In experiments on unstrained MgSe (zincblende, F-43m), the band gap is 4.0 eV.
Task: estimate the HSE06@PBE result for rock-salt MgSe (Fm-3m) (+1.5% uniaxial strain along [110]).
Answer: calculated energy band gap 2.57 eV